Crystal & System & Method & Remark & Energy relative to AbC AcB stacking [meV per unit cell] & Interlayer spacing between the facing atomic planes [Å] & Electrostatic potential step (vacuum above minus below) [mV] \\
\hline
antiparallel bilayer of CdI2-type ZnCl2 on PtS2 in AbC CbA stacking & site order bottom to top, uppercase = anion, coherently strained layers & rev-vdW-DF2 & not checked against measurements & 56.99 & 3.638 & 82.8 \\